Computed values

According to r2SCAN+rVV10, a free-standing (001) film of 6 cation layers cut from polar orthorhombic (Pca21) ZrO2 (polar axis c, 1×2 cell, with 2 × (OH⁻ added on the positive face and H⁺ added on the negative face), doped with 1 Nb for Zr and 1 N for O per 53 Å² cell, dopants in the outermost cation layer at the polarization's positive face) (remark: not checked against measurements; includes a lasting rearrangement of the host) has a mean effective co-ordination number of niobium of 4.4, a mean Nb bond distance of 1.940 angstrom, an average Bader charge of Nb of 2.74 e, a mean number of cations bound to NH2 of 2, a mean bond length of NH2 of 2.27 Å and a mean Bader charge of NH2 of -0.56 e.